Compound & System & Functional & Remark & Al 2p3/2 binding energy (referenced to the vacuum level of the adsorbate-free surface, calibrated to one measured line) [eV] \\
\hline
bare α-Al$_{2}$O$_{3}$ (0001) substrate & surface Al atom (bonded to 3 O, and to N of the adsorbate; 0.3 Å above the adsorbate-free surface's top heavy atom) beside intact adsorbed SiH2(NEt2)2, surface coverage 0.73 nm⁻² & HSE06 ΔSCF on r2SCAN+rVV10 geometries & its lab check passed, but had no case like this; partly dissociated, with a bond stretched by over 18%; its calibration, in a metal, may not carry over & 77.74 \\